* amorphous InGaZnO4, O atom (neighbours Ga at 1.82 Å (which has 4 O), Ga at 1.86 Å (4 O), In at 2.06 Å (6 O)), melt-quench model no. 3, without defects, 1 eV smearing, energy calibration from the experimental ZnO peak position: LAK with a full core hole on r2SCAN geometries (remark: such values missed their lab check; a learned potential made the glass) O K-edge absorption threshold (taken at a cross-section of 0.25 Mb) 532.50 eV, center of mass of the O K-edge XAS spectrum between 528 and 548 eV 538.98 eV, O K-edge XANES peak energy (peak 1 of 3) 537.8 eV, energy position of oxygen K-edge XANES peak 2 of 3 539.6 eV, energy of the 3rd of 3 peaks in the O K-edge XAS spectrum 545.8 eV
* amorphous In-Ga-Zn-O (In:Ga:Zn = 1:3:2), O atom (neighbours Ga at 1.92 Å (which has 4 O), In at 2.17 Å (5 O), In at 2.22 Å (6 O), In at 2.47 Å (6 O)), melt-quench model no. 1, without defects, 1 eV smearing, energy calibration from the experimental ZnO peak position: LAK with a full core hole on r2SCAN geometries (remark: such values missed their lab check; a learned potential made the glass) O K-edge absorption threshold (taken at a cross-section of 0.25 Mb) 531.89 eV, center of mass of the O K-edge XAS spectrum between 528 and 548 eV 538.39 eV, O K-edge XANES peak energy (peak 1 of 4) 533.7 eV, energy position of oxygen K-edge XANES peak 2 of 4 537.9 eV, energy of the 3rd of 4 peaks in the O K-edge XAS spectrum 539.7 eV, location of the 4th of 4 maxima in the O K-edge absorption cross-section 541.8 eV
* amorphous In-Ga-Zn-O (In:Ga:Zn = 10:1:1), O atom (of a hydroxyl; neighbours In at 2.11 Å (which has 6 O), In at 2.13 Å (6 O); H at 0.973 Å; 0.97 Å from the defect) at interstitial H (charge +1; as a hydroxyl; nearest metals In at 2.6 Å, In at 2.6 Å, Ga at 2.7 Å, In at 3.1 Å and Zn at 3.2 Å), broadening of 1 eV, energy axis shifted so the ZnO peak matches experiment: r2SCAN with half a core hole (remark: such values missed their lab check; a learned potential made the glass) O K-edge absorption threshold (taken at a cross-section of 0.25 Mb) 533.74 eV, center of mass of the O K-edge XAS spectrum between 528 and 548 eV 539.77 eV, O K-edge XANES peak energy (peak 1 of 2) 537.6 eV, energy position of oxygen K-edge XANES peak 2 of 2 543.3 eV
* amorphous In-Ga-Zn-O (In:Ga:Zn = 1:3:6), O atom (neighbours Ga at 1.87 Å (which has 4 O), Zn at 1.90 Å (4 O), Zn at 1.95 Å (4 O), Zn at 2.21 Å (4 O)), melt-quench model no. 3, without defects, 1 eV smearing, energy calibration from the experimental ZnO peak position: LAK with a full core hole on r2SCAN geometries (remark: such values missed their lab check; a learned potential made the glass) O K-edge absorption threshold (taken at a cross-section of 0.25 Mb) 532.70 eV, center of mass of the O K-edge XAS spectrum between 528 and 548 eV 538.50 eV, O K-edge XANES peak energy (peak 1 of 3) 534.5 eV, energy position of oxygen K-edge XANES peak 2 of 3 537.3 eV, energy of the 3rd of 3 peaks in the O K-edge XAS spectrum 543.4 eV
* amorphous In-Ga-Zn oxide (In:Ga:Zn = 1:1:2), O atom (neighbours Ga at 1.84 Å (which has 4 O), Ga at 1.89 Å (5 O), Zn at 1.92 Å (5 O)), defect-free, quenched sample 2, 1 eV broadening, energy scale calibrated to ZnO's measured peak: r2SCAN with half a core hole (remark: such values missed their lab check; a learned potential made the glass) O K-edge absorption threshold (taken at a cross-section of 0.25 Mb) 532.82 eV, center of mass of the O K-edge XAS spectrum between 528 and 548 eV 539.36 eV, O K-edge XANES peak energy (peak 1 of 2) 535.1 eV, energy position of oxygen K-edge XANES peak 2 of 2 539.3 eV
* amorphous oxide of In and Zn in the atomic ratio 1:1, O atom (neighbours Zn at 2.02 Å (which has 3 O), Zn at 2.03 Å (5 O), In at 2.06 Å (5 O), In at 2.15 Å (5 O); 2.67 Å from the defect) at an O vacancy (charge 0; the missing O was bonded to 3 In and 1 Zn; nearest metals Zn at 1.8 Å, In at 2.0 Å, In at 2.5 Å, In at 2.7 Å and Zn at 2.8 Å), broadening of 1 eV, energy axis shifted so the ZnO peak matches experiment: r2SCAN with a full core hole (remark: such values missed their lab check; a learned potential made the glass) O K-edge absorption threshold (taken at a cross-section of 0.25 Mb) 531.65 eV, center of mass of the O K-edge XAS spectrum between 528 and 548 eV 538.60 eV, O K-edge XANES peak energy (peak 1 of 3) 533.4 eV, energy position of oxygen K-edge XANES peak 2 of 3 535.3 eV, energy of the 3rd of 3 peaks in the O K-edge XAS spectrum 538.5 eV
* amorphous In-Ga-Zn oxide (In:Ga:Zn = 5:1:6), O atom (of a hydroxyl; neighbours In at 2.15 Å (which has 5 O), In at 2.20 Å (6 O), Zn at 2.27 Å (5 O); H at 0.973 Å; 0.97 Å from the defect) at interstitial H (charge +1; as a hydroxyl; nearest metals Zn at 2.3 Å, In at 2.4 Å, In at 2.5 Å, Zn at 2.6 Å and In at 3.0 Å), 1 eV broadening, energy scale calibrated to ZnO's measured peak: r2SCAN with half a core hole (remark: such values missed their lab check; a learned potential made the glass) O K-edge absorption threshold (taken at a cross-section of 0.25 Mb) 533.51 eV, center of mass of the O K-edge XAS spectrum between 528 and 548 eV 539.80 eV, O K-edge XANES peak energy (peak 1 of 2) 537.1 eV, energy position of oxygen K-edge XANES peak 2 of 2 539.4 eV